First-principles data

Ca4Mn3AlO10 in Pm, no. 6 was studied in r²SCAN+U, where its effective DOS N_v (T = 300 K) equals 6.3e+19 cm^-3, its energy offset ΔE to the next same-spin valence band equals 0.12 eV and its energy separation between the spin-up and spin-down valence-band maxima equals 0.12 eV.
Within r2SCAN, CuMg3Sn2S8 in Imm2 is found to have a computed band gap with SOC of 0.00 eV.